Crystal; System; Theory; Remark; W 4f7/2 core-level binding energy relative to E_F (calibrated against one experimental peak) [eV]; E_B(W 4f7/2) − E_B(substrate W 4f7/2) [eV]
bare W(110); "surface W atom (bonded to 10 W, and to N of the adsorbate; 0.1 Å above the adsorbate-free surface's top heavy atom) beside intact adsorbed pyridine, coverage 0.88 per nm²"; PBEsol ΔSCF on r²SCAN+rVV10 geometries; its lab check passed, but had no case like this; 31.45; 0.06